Simulation summary

wurtzite gallium nitride, arsenic-on-nitrogen substitution neighboring a zinc-on-gallium substitution, charge state 0, total spin 1/2, point group approx. Cs
functional: HSE06
total spin-up minus spin-down population of the As atoms: 0.47 electrons
total spin-up minus spin-down population of the Ga atoms: 0.05 electrons
total spin-up minus spin-down population of the N atoms: 0.38 electrons
total spin-up minus spin-down population of the Zn atoms: 0.10 electrons